Computed values

We ran ωB97M-V//ωB97X-D3(BJ) on the gas-phase dissociative electron attachment e⁻ + Cu(acac)(PF3) → Cu(PF3)⁻ + acac (acac: acetylacetonato) (remark: not checked against measurements) and found that its thermodynamic threshold (T = 0 K) is 3.19 eV.

We ran CCSD(T)//ωB97X-D3(BJ) on the Br⁻ + Se channel in DEA to gaseous SeBr (remark: not checked against measurements) and found that its thermodynamic threshold (T = 0 K) is -1.05 eV.

We ran CCSD(T)//ωB97X-D3(BJ) on the electron-induced cleavage of a free BCl3(NH3) molecule into neutral BCl3, the NH3⁺ fragment ion and 2 outgoing electrons (remark: not checked against measurements) and found that its thermodynamic threshold (T = 0 K) is 11.14 eV.

When the ionizing collision of an electron with a free PtF2 molecule producing PtF + F⁺ + 2e is calculated with ωB97M-V//ωB97X-D3(BJ) (remark: not checked against measurements), the thermodynamic threshold (T = 0 K) is 21.80 eV.

When the ionizing collision of an electron with a free SiHCl2Br molecule producing SiHCl2 + Br⁺ + 2e is calculated with PBE0-D3(BJ)//ωB97X-D3(BJ) (remark: not checked against measurements), the thermodynamic threshold (T = 0 K) is 15.64 eV.

We ran ωB97M-V//ωB97X-D3(BJ) on dissociative electron attachment to gas-phase TaF5(NH3) yielding F⁻ and TaF4(NH3) (remark: not checked against measurements) and found that its thermodynamic threshold (T = 0 K) is 2.96 eV.

When the gas-phase dissociative ionization e⁻ + Co(MeCp)H → CoH⁺ + MeCp + 2 e⁻ is calculated with ωB97M-V//ωB97X-D3(BJ) (remark: not checked against measurements), the thermodynamic threshold (T = 0 K) is 11.18 eV.

When dissociative ionization of gaseous Pt(C2H4)(CO)3 to Pt(C2H4)(CO)2⁺ + CO + 2e⁻ by electron impact is calculated with B2GP-PLYP-D3(BJ)//ωB97X-D3(BJ) (remark: not checked against measurements), the thermodynamic threshold (T = 0 K) is 8.84 eV.

We ran PBE0-D3(BJ)//ωB97X-D3(BJ) on the gas-phase dissociative electron attachment e⁻ + Ru(allyl)2 → Ru(allyl) + allyl⁻ (remark: not checked against measurements; a ground state's spin is unsure) and found that its thermodynamic threshold (T = 0 K) is 2.66 eV.

We ran r2SCAN-D4//ωB97X-D3(BJ) on the gas-phase dissociative electron attachment e⁻ + Sn(OH)(dmamp) → Sn(OH)⁻ + dmamp (dmamp: 1-dimethylamino-2-methyl-2-propoxo) (remark: not checked against measurements) and found that its thermodynamic threshold (T = 0 K) is 2.91 eV.

We ran ωB97M-V//ωB97X-D3(BJ) on the gas-phase dissociative electron attachment e⁻ + BMe2(O2CH) → BMe2 + O2CH⁻ (remark: not checked against measurements) and found that its thermodynamic threshold (T = 0 K) is 2.29 eV.

We ran ωB97M-V//ωB97X-D3(BJ) on the gas-phase dissociative ionization e⁻ + SiPhCl2 → SiPhCl⁺ + Cl + 2 e⁻ (remark: not checked against measurements) and found that its thermodynamic threshold (T = 0 K) is 11.39 eV.

When the ionizing collision of an electron with a free RuO2I2 molecule producing RuOI2 + O⁺ + 2e is calculated with CCSD(T)//ωB97X-D3(BJ) (remark: not checked against measurements; some of this molecule's thresholds have a large triples correction; a ground state's spin is unsure), the thermodynamic threshold (T = 0 K) is 17.77 eV.

When the gas-phase dissociative ionization e⁻ + AlH2(PH3) → AlH2 + PH3⁺ + 2 e⁻ is calculated with CCSD(T)//ωB97X-D3(BJ) (remark: not checked against measurements), the thermodynamic threshold (T = 0 K) is 10.38 eV.

When the gas-phase dissociative ionization e⁻ + SiF2(SMe) → SiF2 + SMe⁺ + 2 e⁻ is calculated with CCSD(T)//ωB97X-D3(BJ) (remark: not checked against measurements), the thermodynamic threshold (T = 0 K) is 10.81 eV.

We ran B2GP-PLYP-D3(BJ)//ωB97X-D3(BJ) on the gas-phase dissociative electron attachment e⁻ + Ta(OMe)5 → Ta(OMe)4 + OCH3⁻ (remark: not checked against measurements) and found that its thermodynamic threshold (T = 0 K) is 3.06 eV.